{"formula": "Al8C3N4", "sg": "R-3m", "case": "hydrogen replacing nitrogen (H(N)) (site 2 of 2), 1-in-12 replacement", "xc": "DFT-PBEsol", "ΔE_sub [eV]": 4.65}
{"formula": "MoZrSeTe3", "sg": "P3m1", "case": "antimony replacing tellurium (Sb(Te)) (site 3 of 3), 1-in-12 replacement", "xc": "r2SCAN+SOC", "remark": "doubtful: it includes the strain energy of another functional's geometry", "ΔE_sub [eV]": 1.46}
{"formula": "MnCaBaTe3", "sg": "Cmcm", "case": "antimony replacing tellurium (Sb(Te)) (6-fold site), 1-in-18 replacement", "xc": "SevenNet-0 (machine-learned potential)", "remark": "not the ground state", "ΔE_sub [eV]": 1.29}
{"formula": "Ga4Au3Ba2Ge", "sg": "C222", "case": "cadmium replacing gallium (Cd(Ga)) (site 2 of 3), 1-in-12 replacement", "xc": "hybrid DFT (HSE06)", "remark": "doubtful: it includes the strain energy of another functional's geometry", "ΔE_sub [eV]": 0.27}
{"formula": "ordered ZrPtS0.5Se3.5", "sg": "P3m1", "case": "antimony replacing selenium (Sb(Se)) (site 3 of 7), 1-in-21 replacement", "xc": "MACE-MPA-0 (machine-learned potential)", "remark": "doubtful: it includes the strain energy of another functional's geometry", "ΔE_sub [eV]": 2.20}
{"formula": "AgZnPS4", "sg": "I-4", "case": "Ge substituting for P, 1 in 5", "xc": "DFT (r2SCAN)", "ΔE_sub [eV]": 0.72}
{"formula": "NiCuSn4", "sg": "P4/mmm", "case": "In substituting for Sn, 1 in 16", "xc": "DFT (r2SCAN)", "ΔE_sub [eV]": -0.33}
{"formula": "Ga2BaSe4", "sg": "Cccm", "case": "sulfur replacing selenium (S(Se)) (site 1 of 2), 1-in-16 replacement", "xc": "MACE-MPA-0 (machine-learned potential)", "ΔE_sub [eV]": -0.07}